Calculated properties

With DFT-r2SCAN, we obtain for intermetallic YMgNi₂Ga₂ (P-3m1) a number of 4p electrons per gallium atom in filled states of 2.8 and a gallium 4p band centre (filled states only, Fermi level at zero) of -2.71 eV.
Calculations on intermetallic YScAl₂ (Fm-3m) with DFT-r2SCAN yield a volume of 21.2 Å3/atom.
With DFT-r2SCAN, we obtain for Sc4Ag3Ga2 (C2/m) a ⟨V_Bader⟩(Sc) of 12.5 Å3, a ⟨V_Bader⟩(Ag) of 24.1 Å3 and a ⟨V_Bader⟩(Ga) of 25.3 Å3.
With r2SCAN+rVV10, we obtain for MoSe₄At (P-1) a volume of 28.2 Å3/atom.